Task: estimate the r2SCAN+rVV10 result for CaLaN4 [P4/mmm].
Answer: enthalpy of formation -0.86 eV per atom